Simulation summary

* Ge6 Mo2 Nb1 Pt2 [Cm]: DFT-PBEsol computed Eg 0.0 eV
* β-CsPbBr3, under biaxial strain of +2.4% in the (001) plane, other dimensions fixed: DD-RSH-CAM computed Eg 3.4 eV
* C12H10Cl2HgN2O4 [P-1], -4.5% biaxial strain in the (001) plane: DFT (LDA) computed Eg 2.1 eV
* Au1 Sb1 Sn1 [P213]: DFT-HSE06 computed Eg 0.0 eV
* PdO2F2 [P-1], at 0.5 GPa: DD-RSH-CAM computed Eg 3.3 eV
* V2Sn3Te10 [C2/m]: HSEsol computed Eg 0.0 eV
* Au2 V1 [Cmcm], biaxially strained by +3.6% in the (010) plane: vdW-DF2 computed Eg 0.0 eV
* In5 La4 Se13 [Pbam], in the unit cell of La4In5S13: DFT-HSE06 computed Eg 0.0 eV